Simulation summary

We ran RPBE on rescaled r²SCAN geometries on a substrate-free layer, 0.46 nm thick, parallel to the (0001) plane of hexagonal titanium (P6$_3$/mmc) (2 atomic layers) (remark: not checked against measurements) and found that its energy per atom relative to the bulk crystal at 0 K is 0.791 eV/atom and its excess energy per unit nominal surface area at 0 K is 1.66 J/m^2. We ran PBEsol on randomly distributed Mo_Zr substitutional defects in cubic zirconium(III) nitride (Fm-3m) (12.0 per 100 lattice sites, or 24% of the Zr sites) and found that its atomic RMSD from ideal lattice sites is 0.10 Å and its largest principal strain against the perfect crystal at equal volume, in any cell, uncertain by up to 2 points is 0.4 %. We ran r²SCAN on an O atom (bonded to 1 In and 3 Zn; 3.30 Å from the defect) at an O vacancy (charge +2; the missing O was bonded to 1 In and 3 Zn; nearest metals Zn at 2.4 Å, In at 2.4 Å, Zn at 2.5 Å, Zn at 2.7 Å and Zn at 2.9 Å) in amorphous InZnO_x (In/Zn = 1/3) (remark: not checked against measurements; a learned potential made the glass; without the cell's charged background, about 0.2 eV higher per unit of positive charge; with the core hole its sign may differ) and found that its O 1s binding energy shift in the initial-state approximation, relative to the O mean in the pristine film is -0.11 eV and its O 1s binding energy shift in the initial-state approximation, relative to the same atom without the defect is -0.06 eV. We ran ωB97X-D3(BJ) on the gas-phase ligand exchange HfH3(CH3O) + BH3 → HfH4 + BH2OCH3 and found that its distance between the newly bonded Hf and H atoms in the first product is 1.85 Å, its Mayer bond order of the new Hf-H bond in the first product is 0.96, its charge on Hf in the first product from Hirshfeld population analysis is 0.76 e, its B–O internuclear separation for the new bond in the second-listed product is 1.34 Å, its BO_Mayer(B–O) of the new bond in product 2 is 1.38 and its q(B) (Hirshfeld, second product) is 0.19 e. We ran PBEsol on rescaled r²SCAN geometries on a pair of carbon and hydrogen interstitials in cubic cobalt metal (Fm-3m) (108-site supercell, 2.54 Å apart, sharing 2 host neighbours, C beside 6 Co, H beside 6 Co) (remark: not checked against measurements) and found that its binding energy (positive for attraction) is 0.015 eV. When rhombohedral germanium(II) telluride (R3m) (polar rhombohedral structure, in tension along [2-1-13], other stresses relaxed) is calculated with r²SCAN, the d(Ge–Te) of the most stretched bond at tensile strain ε = 9.4% is 3.586 Å, the d(Ge–Te) of the most stretched bond at tensile strain ε = 10% is 3.604 Å, the d(Ge–Te) of the most stretched bond at tensile strain ε = 11.2% is 3.636 Å, the d(Ge–Te) of the most stretched bond at tensile strain ε = 12.5% is 3.676 Å and the d(Ge–Te) of the most stretched bond at tensile strain ε = 15% is 3.753 Å. When the gas-phase dissociative ionization e⁻ + La(SiMe3)Cl2 → La(SiMe3)Cl + Cl⁺ + 2 e⁻ is calculated with B2GP-PLYP-D3(BJ)//ωB97X-D3(BJ) (remark: not checked against measurements), the thermodynamic energy threshold E$_{thr}$ at 0 K is 18.32 eV. We ran RPBE ΔSCF on r²SCAN+rVV10 geometries on a Cl atom (in AlCl2; bonded to Al) of the adsorbed product of the step AlCl3 → AlCl2* + Cl* on bare Pt(111) (coverage 0.94 per nm²) (remark: not checked against measurements; the program warned about the relaxation's electronic state; the product may have lower forms) and found that its Cl 2p3/2 BE shift (after adding the work function of the surface without adsorbates, reference: Cl attached to Al in AlCl$_3$ vapor) is -2.54 eV. When a Ba substitutional on B (Ba$_{\mathrm{B}}$) in cubic boron monoarsenide is calculated with HSE06 (remark: not checked against measurements), the full width at half maximum of the emission band at 300 K for hole capture at charge -1 is 0.25 eV. We ran r²SCAN+rVV10 on the reaction Si-O + H2S → Si-SH + H-O of one molecule with one Si-O bond in borophosphosilicate glass with three B and two P to 14 Si (modelled as Si28B6P4O75) (at one 1.62 Å bond picked as typical, with the attacked Si bonded to 4 O, and the leaving O to 2 Si at an angle of 143° to the bond) (remark: this method missed its lab check on reaction energies; the glass is a bond-switching model) and found that its E(product) − E(empty glass) − E(free molecule) is 1.59 eV. When the band of the antisymmetric Si-C stretch of CH3 bonded to Si (mixed with the rock of CH3 bonded to Si; N-Si stretch of Si bonded to three C and N; the higher in wavenumber of 2 such; one mode per cell) at the reacting site after the step SiMe3Cl → SiMe3* + Cl* on bare TiN(100) surface with no adsorbates (1.2 nm² cell) is calculated with rev-vdW-DF2 (remark: not checked against measurements; the product may have lower forms), the infrared intensity per cell for polarization perpendicular to the surface is 22 km/mol. We ran transition-state theory on RPBE with r²SCAN+rVV10's prefactor on a single Zr adatom at a close-packed step of W(110) (remark: the same calculation in r2SCAN+rVV10 missed its lab check on barriers) and found that its rate constant k(25 °C) per path for descent of the step by hopping is 1.1e-15 s⁻¹, its rate constant k(100 °C) per path for descent of the step by hopping is 3.5e-10 s⁻¹, its rate constant k(250 °C) per path for descent of the step by hopping is 0.00069 s⁻¹ and its rate constant k(400 °C) per path for descent of the step by hopping is 2.1 s⁻¹. When an O atom (bonded to 3 In and 1 Ga at 1.92 to 2.43 Å) in amorphous InGaO_x (In/Ga = 2/1) (defect-free, quenched sample 4) is calculated with r²SCAN (remark: such values missed their lab check; a learned potential made the glass), the ¹⁷O C_Q is 2.09 MHz and the asymmetry parameter η of the electric field gradient tensor is 0.76. We ran HSE06 on Ba on Mg's site in MgZnO2 (Pmc21) (an ordered alloy) and found that its nearest-neighbor Ba-O distance (charge state +1) is 2.37 Å, its displacement of Ba from the lattice site in charge state +1 is 0.17 Å, its nearest-neighbor Ba-O distance (charge state 0) is 2.40 Å and its displacement of Ba from the lattice site in charge state 0 is 0.13 Å. When substitutionally Si-doped MgZnO$_2$ (Pmc21, 12.5% of Mg sites, 2.6×10²¹ cm⁻³) (ordered alloy, periodic array of neutral dopants, at the undoped r2SCAN lattice, no spin-orbit coupling) is calculated with TASK on r²SCAN geometries (remark: the same calculation in HSE06 missed its lab check), the a-axis optical effective mass of the pure host with the Fermi level rigidly shifted to give the same electron density is 0.712 m₀, the optical effective mass along b of the undoped host in the rigid-band approximation at the same electron concentration is 0.923 m₀ and the m$_{opt}$,∥c (undoped host, RBA, matched electron concentration) is 0.691 m₀. When the Na-Cu pair (Na$_{\mathrm{Zn}}$–Cu$_{\mathrm{Zn}}$) in wurtzite zinc monoxide (charge 0, spin 1, about Cs symmetry, nucleus: Cu with 4 O at 1.84 to 1.93 Å, part of the defect and with the most spin) is calculated with HSE06 (remark: transition-metal guests' couplings missed their lab check; much of the isotropic part may be the PAW potential's error; the orbital term is left out, and may be large), the smallest-magnitude principal value of the ⁶³Cu hyperfine tensor is -205 MHz, the ⁶³Cu hyperfine A-tensor eigenvalue with the second-largest absolute value is -269 MHz, the largest-magnitude principal ⁶³Cu HFCC is -351 MHz and the ⁶³Cu Fermi contact term due to core polarisation is -148 MHz. We ran r²SCAN on an O atom (bonded to 4 In; 2.51 Å from the defect) at interstitial H (charge -1; as H on metal; nearest metals In at 1.9 Å, In at 2.0 Å, In at 2.8 Å, In at 3.3 Å and In at 3.6 Å) in a-In$_2$O$_3$ (remark: not checked against measurements; a learned potential made the glass; usually not the lowest form at this charge; without the cell's charged background, about 0.2 eV higher per unit of positive charge; with the core hole its sign may differ) and found that its O 1s binding energy shift in the initial-state approximation, relative to the O mean in the pristine film is 0.09 eV and its O 1s binding energy shift in the initial-state approximation, relative to the same atom without the defect is -0.28 eV. We ran PBE0-D3(BJ)//ωB97X-D3(BJ) on the pre-reaction complex for the gas-phase abstraction reaction Ta(CH$_3$)$_3$Cl$_2$ + F → Ta(CH$_2$)(CH$_3$)$_2$Cl$_2$ + HF (doublet) (remark: not checked against measurements) and found that its relative enthalpy at 298 K (vs. separated reactants) is -300.9 kJ/mol. When a Sn substitutional on S (Sn$_{\mathrm{S}}$) in triclinic Ge$_4$Se$_3$S (P-1) (an ordered alloy) is calculated with DD-RSH-CAM (remark: a lower state may be missing; a charge may not be stable), the zero-phonon energy for hole capture at a centre of charge -1 is 0.80 eV, the relaxation energy E$_{rel}$ (hole capture, initial charge -1) is 0.19 eV, the average phonon energy for hole capture in charge state -1 is 16 meV, the lower limit of the Huang-Rhys parameter for hole capture at q = -1 is 11.4, the classical activation barrier to radiationless hole capture at a centre of charge -1 is 0.49 eV and the peak emission energy E$_{em}$ for hole capture at charge -1 (if radiative) is 0.61 eV. We ran HISS on an interfacial Ge dangling bond (Si₂Ge back-bonds) at SiO$_2$ on unstrained Si$_{0.5}$Ge$_{0.5}$(001) (0.5 Å into the Si0.5Ge0.5 from interface 2, total charge 0, reaction: Ge-H → bare Ge + H on a nearby anion) (remark: one path at one site in one model; the same calculation in HSE06 missed its lab check) and found that its forward reaction barrier is 2.11 eV, its reverse activation energy is 0.07 eV and its reaction energy ΔE$_r$ (E$_{FS}$ − E$_{IS}$) is 2.04 eV. We ran RPBE on rescaled r²SCAN geometries on a substrate-free layer, 0.66 nm thick, parallel to the (100) plane of cubic tantalum(III) nitride (Fm-3m) (3 atomic layers) (remark: not checked against measurements) and found that its energy per atom relative to the bulk crystal at 0 K is 0.221 eV/atom and its excess energy per unit nominal surface area at 0 K is 1.08 J/m^2. When the decomposition of WOCl$_4$* to WCl$_4$* + O* over silicon-terminated tetragonal WSi$_2$(112) with preadsorbed chlorine (6.4 atoms/nm²) (1.24 nm² cell) is calculated with rev-vdW-DF2 (remark: this method missed its lab check on clean surfaces' barriers; the surface itself rearranges; the layer has a lower arrangement that the search missed; the saddle has no imaginary mode on a rigid slab; the layer rearranges into a higher form than its reference, and a lower one may exist; may include a further rebuilding of the surface; DFT didn't follow the whole path; the saddle is mainly another motion than the bond's breaking), the E$_a$ from the adsorbed reactant is 1.45 eV. When Ruddlesden-Popper-type Ca$_5$Zr$_4$O$_{13}$ (stress-free, space group Cmc21, the ideal Ruddlesden-Popper cell's axes a ≤ b) is calculated with PBEsol (remark: the same calculation in r2SCAN+rVV10 missed its lab check), the soft-mode frequency (E ∥ a) is 200 cm⁻¹, the frequency of the soft mode polarized along b is 200 cm⁻¹, the polar soft-mode frequency ω$_{SM}$ along c is 98 cm⁻¹, the relative contribution of the soft mode to the lattice dielectric constant along a is 0.12, the relative contribution of the soft mode to the lattice dielectric constant along b is 0.12 and the fractional soft-mode contribution to ε$_{ion}$ along c is 0.31. We ran HSE06 on O interstitial near the interface of SiO$_2$ and Si$_{0.75}$Ge$_{0.25}$(001) strained to Si (0.1 Å into the Si0.75Ge0.25 from interface 1, bonded to 2 Si at charge 0, bonded to 2 Si at charge -2) (remark: one site in one model; one charge is only metastable; its rebonding leaves an atom further out short of a bond; this method missed its lab check; includes rebonding) and found that its defect transition level above the valence band of Si$_{0.75}$Ge$_{0.25}$ for charge -1 → 0, without lattice relaxation after the transition is -0.08 eV, its lattice relaxation energy following the vertical -1 → 0 transition is 3.55 eV and its 1D configuration coordinate offset ΔQ, charge states 0/-1 is 12.5 amu^½ Å. When N on O's site with added H (charge +5; spin moment 1 μB; 1.1 Å into the amorphous InGaZn4O7 from the interface; nearest its centre are O at 0.9 Å, H at 1.3 Å and N at 1.3 Å) in a stack of amorphous Al$_2$O$_3$ film on amorphous InGaZn$_4$O$_7$ is calculated with PBEsol on HSE06 geometries (remark: atoms' shifts narrowly missed their lab check; one small model of the interface; includes a wider rearrangement of the stack; atoms move off their sites), the initial-state shift in the 1s binding energy of one oxygen atom caused by the defect centered 0.9 Å away is 3.10 eV, the initial-state shift in the 1s binding energy of one oxygen atom caused by the defect centered 1.6 Å away is 3.26 eV, the initial-state shift in the 1s binding energy of one oxygen atom caused by the defect centered 2.1 Å away is 1.82 eV, the initial-state shift in the 2p binding energy of one zinc atom caused by the defect centered 2.4 Å away is 1.18 eV, the initial-state shift in the 2p binding energy of one zinc atom caused by the defect centered 2.5 Å away is 1.80 eV and the initial-state shift in the 2p binding energy of one zinc atom caused by the defect centered 2.9 Å away is 1.00 eV. When an O atom (bonded to 2 In and 1 Ga; 3.27 Å from the defect) at an O vacancy holding one H (charge +1; as H on metal; the missing O was bonded to 2 In and 1 Ga; nearest metals Ga at 1.8 Å, In at 2.2 Å, In at 2.3 Å, In at 3.6 Å and Ga at 3.7 Å) in amorphous In-Ga-Zn oxide (In:Ga:Zn = 3:2:1) is calculated with HSE06 on r²SCAN geometries (remark: such values missed their lab check; a learned potential made the glass), the ¹⁷O C_Q is 5.83 MHz. When a Cd substitutional on Ga (Cd$_{\mathrm{Ga}}$) in beta-gallium sesquioxide (C2/m) (charge 0, spin 1/2, on the Ga site with 6 O at a mean 2.00 Å, about C1 symmetry, nucleus: O with 2 Ga at 1.80 to 1.81 Å and 1 Cd at 2.11 Å, 3.19 Å from the atom with the most spin) is calculated with HSE06, the p-orbital spin population in the atom's PAW sphere is 0.042 electrons. We ran r²SCAN on 2 F added to a regular As-As bond near the interface of Al$_2$O$_3$ on the As-terminated (001) face of In$_{0.5}$Ga$_{0.5}$As (1.2 Å into the In0.5Ga0.5As from interface 1, the upper As-terminated (001) face of In0.5Ga0.5As against Al2O3) (remark: one site in one model; shallow levels aren't counted; the passivant doesn't stay bonded at the defect; the defect moves or rebonds away from this site; includes a wider rearrangement of the stack) and found that its stable charge state q for E$_F$ anywhere in the In$_{0.5}$Ga$_{0.5}$As band gap is 0.00 e. When CH$_3$CH$_2$I on CH$_2$CHCH$_2$/Ru(0001) at a precoverage of 2.9 CH$_2$CHCH$_2$/nm² (1.02 nm² cell) is calculated with r²SCAN+rVV10//rev-vdW-DF2 (remark: the same calculation in rev-vdW-DF2 missed its lab check on clean surfaces), the adsorption energy (negative values indicate binding) is -1.33 eV and the adsorption energy difference from the bare surface (positive if weaker) is 0.31 eV. When the aqueous oxidation of the Ge-Ge bond of GeH(OH)2-GeH3 (a cluster model of germanium) by H2SO5 (3 further explicit waters, etchant at 1 mol/L, its parts already together, multistep oxidation) is calculated with r²SCAN-D4/SMD//B3LYP-D4 (remark: this method missed its lab check), the G(reactant complex) − G(separated reactants) at 25 °C is 7.7 kJ/mol, the Gibbs energy of activation Δ‡G for TS1 measured from the isolated reactants (formation of the Ge-O bond, 25 °C) is 35.4 kJ/mol, the free-energy difference at 25 °C (first intermediate, an adduct, minus separated reactants) is 24.2 kJ/mol, the relative free energy of the second transition structure (H transfer) at 25 °C, with the sum of the isolated reactants set to zero is 22.3 kJ/mol, the relative Gibbs energy of the adduct INT2 (25 °C, separated reactants as zero) is 18.3 kJ/mol and the Gibbs energy of the third transition state relative to the separated reactants (2 Ge-O bonds form, Ge-Ge breaks and O-O breaks, 25 °C) is 47.3 kJ/mol. We ran r²SCAN+rVV10 on zinc blende AlN with Be on 8.33% of the cation sites and Zr on 8.33% of the cation sites (stress-free, one quasi-random Al40Be4Zr4N48 cell) (remark: not checked against measurements) and found that its energy relative to the wurtzite-type (B4) structure is 45.4 meV per formula unit. We ran r²SCAN on an O atom (bonded to 2 In and 2 Zn; 3.65 Å from the defect) at an O vacancy with one H 3.8 Å away (charge -1; as H on metal; the missing O was bonded to 1 Ga and 2 Zn; the metals nearest to the vacant site are In at 1.6 Å, In at 1.8 Å, Zn at 1.9 Å, Zn at 3.5 Å and In at 3.6 Å) in amorphous oxide with a metal composition of In:Ga:Zn = 5:1:3 (remark: such values missed their lab check; a learned potential made the glass; it may ionize in a larger cell; metals trap two of the electrons, and in HSE06 such forms are almost never as stable as charge +1) and found that its ¹⁷O C_Q is 0.83 MHz and its asymmetry parameter η of the electric field gradient tensor is 0.58.